| crystal | space group | system | method | remark | result |
|---|---|---|---|---|---|
| α-quartz SiO2 | - | substitutional carbon on the oxygen site next to a copper interstitial defect, charge 0, spin 1/2, about C1 symmetry, nucleus: O with 2 Si at 1.61 to 1.63 Å, 3.71 Å from the atom with the most spin | DD-PBE0 on HSE06 geometries | - | isotropic ¹⁷O HFCC -4.25 MHz; ¹⁷O anisotropic HFCC A_aniso (A∥ = A_iso + 2A_aniso) -0.77 MHz; e²qQ/h for ¹⁷O -5.74 MHz; local spin population from Voronoi analysis 0.005 electrons |
| monoclinic HfO2 | P2_1/c, #14 | substitutional molybdenum on the hafnium site, charge -3, spin 1/2, about C1 symmetry, nucleus: O with 2 Hf at 1.99 to 2.08 Å and 1 Mo at 2.21 Å, 2.21 Å from the atom with the most spin | DD-PBE0 on HSE06 geometries | this charge is never the stable one | isotropic ¹⁷O HFCC 2.71 MHz; ¹⁷O anisotropic HFCC A_aniso (A∥ = A_iso + 2A_aniso) -1.22 MHz; e²qQ/h for ¹⁷O -1.85 MHz; local spin population from Voronoi analysis 0.018 electrons |
| m-ZrO2 | - | zirconium self-interstitial, charge +1, spin 1/2, about C1 symmetry, nucleus: O with 4 Zr at 2.13 to 2.28 Å, 3.41 Å from the atom with the most spin | DD-PBE0 on HSE06 geometries | - | isotropic ¹⁷O HFCC -8.25 MHz; ¹⁷O anisotropic HFCC A_aniso (A∥ = A_iso + 2A_aniso) -2.62 MHz; e²qQ/h for ¹⁷O -0.90 MHz; local spin population from Voronoi analysis 0.039 electrons |
| sapphire (Al2O3) | - | substitutional silicon on the aluminum site next to a hydrogen interstitial defect, charge -1, spin 1/2, about C3 symmetry, nucleus: O with 4 Al at 1.85 to 1.98 Å, 3.94 Å from the atom with the most spin, mean of 3 alike | r2SCAN on HSE06 geometries | in a test radical the isotropic part was over 25% off the all-electron value | isotropic ¹⁷O HFCC -5.20 MHz; ¹⁷O anisotropic HFCC A_aniso (A∥ = A_iso + 2A_aniso) -0.45 MHz |
| monoclinic InGaZnO4 | P2/m, #10 | substitutional aluminum on the gallium site next to an oxygen self-interstitial, Ga and Zn ordered in rows, charge +1, spin 1/2, about Cs symmetry, nucleus: O with 1 O at 1.31 Å and 2 In at 2.27 Å, part of the defect, 1.31 Å from the atom with the most spin | HSE06 hybrid DFT | - | isotropic ¹⁷O HFCC -34.4 MHz; ¹⁷O anisotropic HFCC A_aniso (A∥ = A_iso + 2A_aniso) -77.1 MHz; e²qQ/h for ¹⁷O 16.0 MHz; electric field gradient asymmetry parameter 0.75; local spin population from Voronoi analysis 0.426 electrons; Ns↑ − Ns↓ in the atom's PAW sphere 0.007 electrons |